Relaxed structures from a DFT study of N on O's site near the interface of amorphous Al2O3 on amorphous InGa3Zn2O8

They can include metastable forms and reference structures, such as a clean host or a free molecule. Learned potentials proposed many of the starting structures, and made any amorphous part.

A periodic cell (Al52Ga30In10NO157Zn20, charge +3), relaxed in r2SCAN:
270
Lattice="11 0 0 0 11 0 0 0 25.3497" pbc="T T T"
Ga 8.347 3.891 0.234
O 7.828 9.381 0.231
O 0.253 9.912 0.285
In 2.507 3.921 0.411
Zn 7.464 0.322 0.728
Zn 3.586 0.697 0.691
O 5.606 7.186 0.756
Ga 9.547 9.11 0.926
Ga 5.524 5.241 0.994
Ga 3.389 7.342 1.045
O 5.768 3.209 1.247
O 3.661 5.477 1.196
O 8.876 5.465 1.192
In 10.914 6.195 1.226
O 1.474 7.726 1.217
O 8.966 2.835 1.642
O 0.337 1.019 1.736
O 2.976 2.329 1.69
Zn 10.914 2.907 1.675
O 3.259 10.16 1.791
Zn 1.421 9.7 1.89
O 6.182 0.368 2.226
O 8.902 10.558 2.158
O 9.799 7.798 2.328
O 0.715 4.513 2.365
Ga 5.969 2.116 2.671
Zn 8.238 6.449 2.787
O 3.875 7.873 2.828
O 5.945 5.531 2.863
Ga 10.239 0.411 3.084
O 7.172 8.019 3.229
Zn 8.61 3.733 3.258
Ga 5.538 7.292 3.403
Ga 2.752 2.054 3.457
Ga 3.799 9.93 3.518
In 7.177 10.038 3.509
O 0.306 9.85 3.555
O 4.579 2.564 3.945
Zn 4.697 4.584 3.923
Ga 10.648 8.105 3.95
O 7.213 2.486 3.991
O 0.911 6.771 3.979
Ga 1.217 4.871 4.101
O 2.808 0.412 4.179
O 9.972 1.801 4.295
O 8.657 5.266 4.335
Zn 2.757 7.204 4.407
O 1.689 2.975 4.612
O 5.311 9.924 4.58
O 3.056 5.234 4.728
O 8.458 10.711 5.007
O 2.821 9.001 5.148
Zn 1.468 10.456 5.062
Ga 8.266 1.559 5.216
O 4.981 7.338 5.223
O 9.962 8.024 5.636
Ga 5.386 2.495 5.654
O 5.817 4.295 5.711
Zn 10.714 2.905 5.78
O 0.489 4.709 5.875
Ga 4.461 8.973 6.096
In 7.778 5.002 6.24
O 6.616 1.303 6.313
Zn 4.753 5.917 6.412
O 8.786 2.895 6.485
In 2.409 3.884 6.54
Zn 10.69 6.352 6.533
O 0.298 10.333 6.537
In 8.989 9.569 6.677
O 3.952 2.391 6.897
O 6.942 9.24 7.272
O 4.358 10.546 7.309
O 1.292 7.117 7.433
Ga 6.177 10.884 7.435
O 0.954 2.445 7.506
O 9.15 5.832 7.511
Ga 0.803 8.812 7.53
O 6.295 6.147 7.631
Zn 1.112 0.57 7.76
O 3.609 5.126 7.764
O 4.101 8.067 7.911
O 8.781 0.264 8.093
In 7.977 2.204 8.391
O 10.13 8.912 8.427
Ga 4.441 1.996 8.604
O 1.926 9.931 8.595
Zn 2.768 6.663 8.677
In 6.188 7.887 8.846
O 6.038 1.139 8.867
O 7.144 4.026 8.872
Ga 5.499 4.939 8.874
Ga 3.768 9.628 8.933
Zn 8.832 5.026 9.197
Ga 0.36 2.761 9.259
O 9.615 3.167 9.544
O 0.178 0.867 9.732
O 4.607 3.462 9.667
O 1.599 4.056 9.774
Ga 9.565 7.928 9.837
Ga 9.486 10.946 9.78
O 3.002 1.203 9.894
O 5.373 9.635 9.869
O 4.954 6.341 10.005
O 7.807 7.689 10.097
O 9.929 6.218 10.391
Zn 1.138 10.282 10.424
O 1.94 6.9 10.527
Zn 6.314 0.153 10.663
O 8.163 0.912 10.652
Ga 3.175 3.707 10.747
O 10.209 9.517 10.935
N 2.67 1.825 10.996
O 2.826 9.648 11.056
In 0.616 5.371 11.181
In 9.175 2.522 11.687
Zn 8.077 6.355 11.709
Ga 4.707 6.388 11.822
Ga 2.255 8.092 11.897
O 0.113 3.38 11.99
O 5.22 0.948 12.084
O 8.322 4.44 12.085
O 3.612 4.824 12.092
Zn 3.732 10.823 12.412
O 6.322 6.859 12.46
Ga 1.085 1.479 12.641
O 10.329 0.938 12.744
Ga 10.018 9.161 12.849
O 3.693 7.547 12.906
O 8.675 7.907 12.918
O 0.745 8.291 13.017
O 0.591 5.607 13.243
O 2.028 10.983 13.315
Ga 6.202 1.807 13.376
O 6.069 3.638 13.55
O 8.065 2.038 13.568
Ga 6.92 8.252 13.557
O 6.654 10.048 13.734
Zn 4.213 4.096 13.755
Al 7.897 4.078 13.772
O 1.524 2.689 13.899
Al 0.258 3.984 13.855
Al 0.73 7.001 14.28
O 9.596 3.923 14.53
O 9.818 10.015 14.456
Ga 9.494 0.905 14.568
O 7.597 5.591 14.746
Al 3.851 7.5 14.8
O 4.312 5.696 14.96
O 3.471 9.321 14.996
Al 2.076 10.453 15.026
O 5.596 1.351 15.102
O 5.866 7.618 15.058
O 2.195 6.77 15.15
Al 6.558 10.836 15.29
O 10.415 7.252 15.378
O 3.401 3.407 15.464
Al 5.98 5.788 15.579
Al 1.614 2.473 15.73
O 0.95 4.259 15.671
Al 8.834 6.484 15.746
O 10.65 1.881 15.8
Al 2.639 5.113 15.789
O 8.145 0.348 15.9
O 2.41 0.908 15.949
O 8.342 8.223 16.035
Al 10.051 8.985 15.979
O 0.806 9.627 15.986
Al 4.897 2.68 16.151
Al 9.875 3.505 16.335
O 5.931 4.114 16.419
O 5.827 9.799 16.482
Al 6.688 8.219 16.711
Al 4.155 9.374 16.661
O 8.206 2.835 16.935
O 9.1 5.137 16.894
O 4.11 7.647 16.914
O 6.813 6.371 17.132
Al 7.428 4.39 17.344
Al 8.089 1.18 17.47
O 2.675 5.29 17.536
O 4.444 1.945 17.641
O 3.039 10.192 17.628
O 1.697 2.558 17.684
Al 1.289 9.625 17.722
Al 2.827 1.017 17.88
O 10.308 9.119 18.032
O 10.484 3.455 18.132
Al 2.981 6.963 18.096
O 1.524 7.952 18.192
O 6.657 0.608 18.32
Al 1.347 4.308 18.338
O 6.972 8.534 18.439
O 1.052 0.208 18.536
O 9.504 0.799 18.457
Al 0.071 1.785 18.491
O 0.271 5.709 18.586
Al 9.6 5.041 18.922
Al 7.378 6.824 18.907
Al 10.888 7.427 18.902
O 9.135 6.859 19.011
O 7.636 4.777 19.057
Al 5.259 1.565 19.205
Al 9.576 10.226 19.319
Al 6.502 10.063 19.358
O 3.524 0.944 19.644
O 3.591 6.779 19.725
O 4.862 9.342 19.672
O 2.027 4.218 20.047
O 6.073 2.917 20.133
O 6.091 6.444 20.074
O 0.612 1.896 20.204
O 8.078 10.059 20.218
Al 1.121 0.146 20.45
Al 6.257 4.702 20.524
O 5.824 0.462 20.617
O 0.29 7.506 20.64
Al 5.01 7.809 20.632
O 2.248 9.744 20.585
O 9.88 4.697 20.655
O 10.577 10.299 20.735
Al 3.924 10.501 20.672
Al 3.056 5.492 20.79
Al 1.413 3.023 21.241
O 4.48 4.624 21.404
Al 6.665 1.82 21.497
Al 0.124 5.823 21.518
Al 1.834 8.168 21.527
O 6.359 8.569 21.63
O 1.885 6.256 21.866
O 3.694 8.144 21.888
Al 7.713 9.588 21.898
O 8.345 2.349 21.984
O 7.281 4.884 22.035
Al 8.961 4.203 22.137
O 1.113 0.409 22.249
O 2.787 2.449 22.254
O 0.508 3.987 22.381
O 4.02 10.928 22.489
Al 10.731 10.189 22.574
Al 4.222 3.4 22.671
O 9.873 6.05 22.75
O 9.201 9.07 22.714
O 7.194 0.108 22.859
O 5.708 2.458 22.858
Al 2.578 0.822 23.044
O 0.914 8.83 23.031
Al 8.531 1.367 23.481
Al 6.665 5.755 23.46
O 5.089 6.401 23.474
Al 9.322 7.482 23.541
Al 4.272 7.915 23.513
Al 5.467 10.817 23.55
O 10.045 0.494 23.863
O 9.32 3.791 23.95
Al 0.087 3.988 24.061
O 7.657 7.11 24.05
O 5.453 9.143 24.147
O 4.102 3.503 24.434
O 2.155 0.558 24.701
O 2.945 8.024 24.671
Al 5.758 2.623 24.788
O 6.672 4.567 24.842
Al 1.109 8.398 24.789
O 5.186 0.875 24.936
O 7.585 1.93 24.891
O 0.952 5.193 25.004
O 10.322 7.713 24.994
O 0.57 2.624 25.081
Al 6.64 8.186 25.072
Al 0.44 0.772 25.218

A periodic cell (Al52Ga30In10NO157Zn20, charge +1), relaxed in r2SCAN:
270
Lattice="11 0 0 0 11 0 0 0 25.3497" pbc="T T T"
Ga 8.357 3.891 0.239
O 7.832 9.367 0.232
O 0.256 9.904 0.285
In 2.515 3.909 0.422
Zn 7.482 0.316 0.723
Zn 3.595 0.677 0.686
O 5.63 7.183 0.8
Ga 9.552 9.097 0.926
Ga 5.529 5.234 1.002
Ga 3.396 7.339 1.043
O 3.667 5.474 1.18
O 8.89 5.459 1.194
In 10.923 6.187 1.222
O 1.477 7.721 1.212
O 5.76 3.186 1.252
O 8.991 2.818 1.621
O 2.975 2.304 1.692
Zn 10.933 2.889 1.682
O 0.337 0.997 1.758
O 3.254 10.137 1.78
Zn 1.41 9.701 1.899
O 6.189 0.345 2.205
O 8.915 10.551 2.15
O 9.806 7.784 2.322
O 0.735 4.5 2.351
Ga 5.967 2.089 2.678
Zn 8.245 6.406 2.802
O 3.878 7.851 2.828
O 5.94 5.498 2.874
Ga 10.229 0.405 3.122
O 7.194 7.986 3.242
Zn 8.649 3.663 3.273
Ga 5.549 7.27 3.394
Ga 2.749 2.022 3.462
Ga 3.792 9.889 3.509
In 7.191 10.014 3.488
O 0.301 9.832 3.567
Ga 10.648 8.08 3.948
O 7.241 2.448 3.953
O 4.577 2.505 3.96
Zn 4.728 4.531 3.962
O 0.925 6.761 3.959
Ga 1.23 4.853 4.093
O 2.785 0.37 4.171
O 9.944 1.822 4.31
O 8.645 5.211 4.337
Zn 2.774 7.177 4.42
O 5.329 9.872 4.519
O 1.694 2.964 4.599
O 3.063 5.215 4.711
O 8.502 10.688 4.97
O 2.868 8.972 5.143
Zn 1.481 10.379 5.088
Ga 8.214 1.525 5.242
O 5.014 7.29 5.225
O 9.924 7.978 5.612
Ga 5.303 2.402 5.716
O 5.785 4.201 5.731
Zn 10.638 2.933 5.817
O 0.469 4.709 5.846
Ga 4.543 8.955 6.08
O 6.568 1.199 6.246
In 7.744 4.943 6.236
Zn 4.724 5.874 6.425
O 8.719 2.85 6.53
In 2.375 3.86 6.547
O 0.262 10.3 6.535
Zn 10.675 6.343 6.552
In 8.967 9.522 6.656
O 3.877 2.332 6.931
O 6.913 9.154 7.187
O 4.432 10.505 7.264
O 0.888 2.461 7.461
O 9.129 5.771 7.483
O 1.25 7.129 7.467
Ga 6.255 10.849 7.522
O 6.266 6.039 7.634
Ga 0.775 8.825 7.617
Zn 1.145 0.598 7.659
O 3.546 5.114 7.741
O 4.115 8.034 7.905
O 8.599 0.186 8.096
In 7.977 2.214 8.505
O 10.08 8.932 8.464
O 1.986 9.966 8.495
Ga 4.327 1.946 8.675
Zn 2.764 6.651 8.689
O 6.004 1.19 8.849
In 6.182 7.819 8.8
Ga 3.823 9.624 8.888
O 7.159 4.03 9.04
Ga 5.497 4.883 8.954
Zn 8.832 5.081 9.23
Ga 0.396 2.762 9.257
O 9.654 3.201 9.539
O 0.104 0.846 9.637
O 2.813 1.29 9.688
O 4.549 3.447 9.694
O 5.496 9.662 9.743
O 1.608 4.054 9.788
Ga 9.466 10.882 9.752
Ga 9.531 7.926 9.899
O 4.924 6.334 9.998
O 7.789 7.46 10.022
Zn 1.496 10.733 10.304
O 10.007 6.23 10.374
O 1.987 6.965 10.533
Zn 6.357 0.183 10.633
O 8.193 0.996 10.581
Ga 3.113 3.546 10.828
O 9.938 9.486 10.97
O 2.93 9.71 10.976
N 2.682 1.722 11.191
In 0.688 5.409 11.184
In 9.193 2.567 11.677
Zn 7.985 6.321 11.718
Ga 4.609 6.39 11.807
Ga 2.242 8.23 11.863
O 0.075 3.473 12.016
O 5.392 0.965 12.082
O 8.281 4.448 12.106
O 3.575 4.792 12.087
Zn 3.667 0.196 12.248
O 6.233 6.874 12.456
Ga 1.105 1.52 12.585
O 10.34 0.992 12.735
Ga 9.947 9.139 12.839
O 3.619 7.556 12.905
O 8.633 7.84 12.951
O 0.718 8.333 12.983
O 0.648 5.643 13.255
O 2.03 10.993 13.309
Ga 6.256 1.828 13.407
O 8.106 2.08 13.601
O 6.073 3.651 13.618
Ga 6.883 8.239 13.561
Zn 4.21 4.108 13.748
Al 0.261 4.02 13.835
Al 7.904 4.093 13.798
O 6.716 10.034 13.768
O 1.512 2.708 13.893
Al 0.755 7.052 14.261
O 9.798 10.025 14.435
Ga 9.517 0.925 14.55
O 9.609 3.992 14.547
O 7.582 5.605 14.766
Al 3.835 7.519 14.784
O 4.296 5.711 14.96
O 3.466 9.314 15.034
Al 2.094 10.47 15.004
O 5.621 1.355 15.121
O 5.851 7.623 15.074
O 2.188 6.805 15.187
O 10.422 7.283 15.349
Al 6.578 10.833 15.305
O 3.404 3.418 15.466
Al 5.962 5.799 15.595
Al 1.614 2.486 15.715
O 0.954 4.273 15.685
Al 8.853 6.498 15.719
O 10.652 1.906 15.8
Al 2.633 5.132 15.793
O 8.165 0.361 15.911
O 2.414 0.924 15.946
Al 10.047 9.007 15.962
O 0.8 9.659 15.972
Al 4.902 2.691 16.147
O 8.346 8.222 16.052
Al 9.892 3.538 16.334
O 5.921 4.131 16.444
O 5.832 9.805 16.498
Al 6.686 8.22 16.724
Al 4.159 9.372 16.684
O 8.213 2.865 16.932
O 9.107 5.17 16.9
O 4.138 7.652 16.961
O 6.8 6.377 17.153
Al 7.432 4.422 17.344
Al 8.097 1.207 17.468
O 2.685 5.301 17.544
O 4.449 1.956 17.64
O 3.037 10.21 17.631
O 1.701 2.57 17.687
Al 1.288 9.641 17.705
Al 2.831 1.03 17.872
O 10.313 9.139 18.032
O 10.491 3.475 18.133
Al 2.984 6.974 18.111
O 1.529 7.971 18.185
O 6.668 0.626 18.324
Al 1.349 4.326 18.338
O 1.05 0.22 18.534
O 9.509 0.826 18.459
Al 0.081 1.802 18.485
O 6.981 8.545 18.451
O 0.276 5.73 18.573
Al 9.609 5.066 18.918
Al 7.385 6.837 18.917
Al 10.897 7.447 18.911
O 9.139 6.877 19.028
O 7.648 4.79 19.063
Al 5.266 1.574 19.202
Al 9.583 10.248 19.314
Al 6.506 10.07 19.368
O 3.528 0.957 19.644
O 3.579 6.792 19.744
O 4.859 9.358 19.658
O 6.081 2.93 20.13
O 2.025 4.231 20.055
O 6.09 6.45 20.076
O 0.618 1.905 20.201
O 8.089 10.086 20.216
Al 1.125 0.155 20.446
Al 6.264 4.714 20.527
O 5.832 0.477 20.619
O 9.899 4.714 20.649
O 0.309 7.523 20.64
Al 5.029 7.836 20.639
O 2.248 9.755 20.587
O 10.579 10.319 20.735
Al 3.923 10.505 20.663
Al 3.056 5.503 20.811
Al 1.413 3.032 21.241
O 4.485 4.625 21.405
Al 6.672 1.836 21.494
Al 0.137 5.858 21.504
Al 1.844 8.162 21.521
O 6.368 8.578 21.628
O 1.892 6.243 21.905
O 3.701 8.156 21.89
Al 7.717 9.582 21.885
O 8.354 2.352 21.989
O 7.294 4.888 22.039
Al 8.99 4.227 22.141
O 1.116 0.418 22.25
O 2.789 2.456 22.257
O 0.484 3.959 22.387
O 4.025 10.934 22.485
Al 10.739 10.188 22.566
Al 4.227 3.406 22.673
O 9.875 6.054 22.738
O 9.207 9.068 22.709
O 7.201 0.099 22.863
O 5.718 2.472 22.858
Al 2.583 0.824 23.043
O 0.925 8.837 23.032
Al 8.53 1.355 23.476
Al 6.662 5.749 23.468
O 5.091 6.384 23.507
Al 9.321 7.48 23.538
Al 4.28 7.895 23.508
Al 5.472 10.793 23.543
O 10.047 0.488 23.866
O 9.325 3.803 23.959
Al 0.093 3.969 24.069
O 7.663 7.098 24.061
O 5.445 9.132 24.168
O 4.102 3.488 24.438
O 2.157 0.549 24.7
O 2.95 8.015 24.669
Al 5.762 2.612 24.79
Al 1.118 8.394 24.784
O 5.185 0.866 24.92
O 7.588 1.92 24.887
O 6.678 4.556 24.855
O 0.96 5.175 25.005
O 10.33 7.706 24.986
O 0.573 2.605 25.09
Al 6.637 8.17 25.08
Al 0.441 0.758 25.225

A periodic cell (Al52Ga30In10NO157Zn20, charge +1), relaxed in r2SCAN:
270
Lattice="11 0 0 0 11 0 0 0 25.3497" pbc="T T T"
Ga 8.375 3.883 0.241
O 7.855 9.37 0.243
O 0.279 9.9 0.29
In 2.531 3.899 0.443
Zn 7.533 0.33 0.727
Zn 3.614 0.667 0.693
O 5.637 7.181 0.792
Ga 9.578 9.089 0.931
Ga 5.544 5.223 1.004
Ga 3.423 7.336 1.04
O 8.925 5.444 1.198
O 3.685 5.469 1.179
In 10.956 6.178 1.227
O 1.501 7.715 1.212
O 5.78 3.177 1.254
O 9.009 2.803 1.622
O 2.998 2.29 1.707
Zn 10.95 2.874 1.692
O 0.364 0.986 1.775
O 3.282 10.11 1.767
Zn 1.433 9.693 1.909
O 6.23 0.349 2.192
O 8.962 10.548 2.157
O 9.838 7.776 2.321
O 0.769 4.481 2.353
Ga 5.998 2.085 2.685
Zn 8.278 6.391 2.801
O 3.906 7.828 2.831
O 5.969 5.479 2.868
Ga 10.273 0.388 3.155
O 7.228 7.972 3.203
Zn 8.68 3.651 3.276
Ga 5.585 7.253 3.384
Ga 2.784 2 3.48
Ga 3.82 9.856 3.497
In 7.233 10.001 3.458
O 0.342 9.814 3.592
O 7.284 2.434 3.953
O 4.61 2.49 3.972
Zn 4.758 4.526 3.98
O 0.941 6.737 3.968
Ga 10.674 8.065 3.952
Ga 1.258 4.822 4.101
O 2.816 0.337 4.163
O 8.674 5.197 4.342
O 9.983 1.798 4.356
Zn 2.793 7.153 4.419
O 5.379 9.835 4.471
O 1.727 2.936 4.621
O 3.083 5.204 4.697
O 8.522 10.661 4.971
O 2.94 8.939 5.139
Zn 1.547 10.338 5.128
O 5.11 7.241 5.223
Ga 8.237 1.503 5.25
O 9.908 7.932 5.596
Ga 5.319 2.386 5.737
O 5.815 4.184 5.74
O 0.478 4.679 5.845
Zn 10.655 2.914 5.894
Ga 4.657 8.918 6.043
O 6.591 1.182 6.236
In 7.765 4.926 6.23
Zn 4.745 5.866 6.459
Zn 10.685 6.314 6.54
O 0.271 10.259 6.534
O 8.741 2.816 6.568
In 2.38 3.83 6.57
In 8.938 9.455 6.637
O 3.898 2.318 6.946
O 6.869 9.101 7.142
O 4.488 10.484 7.198
O 9.146 5.739 7.497
O 1.232 7.116 7.467
Ga 6.309 10.845 7.53
O 0.963 2.48 7.6
Ga 0.769 8.808 7.649
Zn 0.992 0.593 7.699
O 3.538 5.108 7.717
O 6.304 5.98 7.677
O 4.141 7.978 7.862
O 8.477 0.105 8.106
In 8.025 2.181 8.542
O 10.049 8.906 8.458
O 2.014 9.922 8.504
Ga 4.302 1.935 8.699
Zn 2.691 6.571 8.7
O 5.989 1.199 8.846
In 6.148 7.8 8.8
Ga 3.839 9.6 8.756
Ga 5.589 4.854 9.017
O 7.226 3.981 9.161
Zn 8.944 4.972 9.219
Ga 0.593 2.775 9.473
O 0.06 0.667 9.55
O 9.767 3.123 9.576
O 4.529 3.46 9.69
O 1.574 4.451 9.656
O 5.43 9.667 9.737
O 2.935 1.179 9.842
Ga 9.418 10.822 9.758
Ga 9.461 7.929 9.892
O 4.917 6.3 10.017
O 7.711 7.574 10.084
Zn 1.494 10.671 10.294
O 9.89 6.241 10.425
O 1.923 7.058 10.545
Zn 6.292 0.214 10.614
O 8.17 0.98 10.587
N 2.088 2.095 10.731
Ga 3.029 3.798 10.673
O 9.889 9.449 10.996
O 2.891 9.72 11.098
In 0.623 5.524 11.215
In 9.213 2.574 11.671
Zn 7.984 6.322 11.715
Ga 4.614 6.413 11.826
Ga 2.212 8.232 11.919
O 0.114 3.54 11.987
O 5.27 1.006 12.066
O 8.287 4.444 12.11
O 3.556 4.831 12.085
Zn 3.778 10.916 12.378
O 6.236 6.868 12.475
Ga 1.161 1.594 12.557
O 10.386 1.06 12.74
O 3.626 7.578 12.927
Ga 9.921 9.126 12.854
O 8.624 7.821 13.007
O 0.707 8.373 13.051
O 2.094 0.101 13.304
O 0.595 5.697 13.29
Ga 6.219 1.839 13.382
O 8.077 2.065 13.573
O 6.053 3.66 13.602
Ga 6.873 8.245 13.568
Zn 4.18 4.111 13.734
O 6.645 10.047 13.74
Al 0.253 4.053 13.833
Al 7.893 4.091 13.793
O 1.506 2.758 13.902
Al 0.735 7.086 14.318
O 9.777 10.055 14.425
Ga 9.523 0.957 14.536
O 9.6 3.966 14.535
O 7.579 5.606 14.766
Al 3.834 7.532 14.803
O 4.288 5.719 14.958
O 3.454 9.353 15.009
Al 2.081 10.516 14.997
O 5.603 1.366 15.104
O 5.838 7.633 15.075
O 2.185 6.823 15.205
Al 6.573 10.851 15.29
O 10.406 7.315 15.404
O 3.396 3.435 15.47
Al 5.957 5.802 15.585
Al 1.601 2.512 15.72
O 0.939 4.299 15.7
Al 8.826 6.528 15.734
O 10.655 1.917 15.809
Al 2.631 5.145 15.799
O 8.158 0.377 15.899
O 2.408 0.954 15.951
O 8.317 8.26 16.041
Al 10.021 9.047 15.972
O 0.787 9.697 15.959
Al 4.895 2.704 16.142
Al 9.892 3.552 16.333
O 5.919 4.139 16.439
O 5.822 9.827 16.485
Al 6.664 8.238 16.725
Al 4.148 9.409 16.667
O 8.211 2.875 16.927
O 9.102 5.181 16.891
O 4.121 7.685 16.939
O 6.801 6.393 17.141
Al 7.431 4.43 17.34
Al 8.094 1.216 17.462
O 2.689 5.321 17.547
O 4.451 1.968 17.639
O 3.028 10.232 17.623
O 1.699 2.591 17.693
Al 1.279 9.667 17.695
Al 2.827 1.053 17.876
O 10.304 9.166 18.02
O 10.485 3.491 18.135
Al 2.978 6.999 18.105
O 1.522 7.996 18.172
O 6.667 0.634 18.32
Al 1.35 4.345 18.34
O 6.967 8.555 18.449
O 1.047 0.238 18.535
O 9.506 0.844 18.459
Al 0.077 1.821 18.491
O 0.277 5.747 18.567
Al 9.61 5.081 18.913
Al 7.383 6.848 18.913
Al 10.896 7.463 18.904
O 9.139 6.895 19.014
O 7.65 4.807 19.056
Al 5.27 1.587 19.202
Al 9.585 10.269 19.316
Al 6.505 10.082 19.374
O 3.53 0.972 19.644
O 3.578 6.809 19.736
O 4.855 9.373 19.655
O 6.091 2.941 20.127
O 2.026 4.245 20.054
O 6.089 6.46 20.074
O 0.621 1.919 20.205
O 8.093 10.095 20.212
Al 1.128 0.169 20.449
Al 6.268 4.725 20.532
O 5.837 0.49 20.617
O 9.905 4.731 20.643
O 0.312 7.539 20.632
Al 5.032 7.85 20.635
O 2.251 9.767 20.585
O 10.582 10.333 20.736
Al 3.924 10.518 20.664
Al 3.062 5.517 20.805
Al 1.42 3.044 21.243
O 4.487 4.633 21.4
Al 6.681 1.847 21.493
Al 0.14 5.874 21.498
Al 1.851 8.174 21.52
O 6.374 8.594 21.616
O 1.894 6.254 21.898
O 3.708 8.162 21.889
Al 7.727 9.589 21.883
O 8.366 2.358 21.986
O 7.306 4.895 22.039
Al 9.007 4.238 22.143
O 1.126 0.428 22.252
O 2.796 2.469 22.261
O 0.482 3.963 22.387
O 4.034 10.942 22.483
Al 10.748 10.195 22.57
Al 4.236 3.42 22.678
O 9.88 6.063 22.733
O 9.216 9.072 22.708
O 7.211 0.105 22.86
O 5.729 2.485 22.856
Al 2.594 0.834 23.047
O 0.935 8.844 23.032
Al 8.543 1.359 23.471
Al 6.677 5.752 23.473
O 5.104 6.382 23.491
Al 9.332 7.486 23.542
Al 4.296 7.895 23.504
Al 5.483 10.795 23.541
O 10.057 0.486 23.87
O 9.34 3.808 23.961
Al 0.109 3.961 24.074
O 7.675 7.105 24.066
O 5.463 9.133 24.164
O 4.114 3.49 24.444
O 2.172 0.551 24.703
O 2.966 8.011 24.664
Al 5.772 2.61 24.792
Al 1.138 8.393 24.785
O 5.192 0.868 24.913
O 7.604 1.924 24.883
O 6.695 4.559 24.859
O 0.981 5.164 25.007
O 10.35 7.705 24.986
O 0.581 2.596 25.097
Al 6.652 8.178 25.089
Al 0.46 0.751 25.237
